Calculations on intermetallic LaAgIn6 (space group P4/mmm) with r2SCAN yield a D(EF) of 0.28 per eV per atom. With r2SCAN, we obtain for yttrium hafnium cobalt telluride (Y3Hf3CoTe2) (space group P-62m) a D(EF) of 0.78 per eV per atom. Calculations on barium ruthenium gallium phosphide (BaRuGaP) (space group P4/nmm) with r2SCAN yield a D(EF) of 0.31 per eV per atom. With r2SCAN, we obtain for intermetallic Pd2ZnIn (space group P4/mmm) a D(EF) of 0.36 per eV per atom.